Computed values

Q: What does B3LYP-D4/C-PCM with no outer waters give for [CrO(O2)2(OH)]⁻ in aqueous solution (roughly pentagonal pyramidal, singlet, ligand bound by 4 O; ligand, in any protonation state: peroxide)?
A: The distance from Cr to the nearest O donor atom of the ligand is 1.826 Å, the longest bond length from Cr to the ligand's O is 1.851 Å, the Cr–O(oxo) bond distance is 1.548 Å and the r(Cr-OH) is 1.870 Å.

Q: What does HSE06 give for BaCu (space group P63/mmc) (r2SCAN structure) (remark: without dispersion, so weakly bound layers or chains may lie too far apart)?
A: The Sharvin conductance per unit area through the (0001) plane is 0.203 ×10¹⁵ S/m², the Sharvin conductance per unit area through the (10-10) plane is 0.213 ×10¹⁵ S/m², the Sharvin conductance per unit area through the (11-20) plane is 0.210 ×10¹⁵ S/m² and the Sharvin conductance per unit area through the (10-11) plane is 0.220 ×10¹⁵ S/m².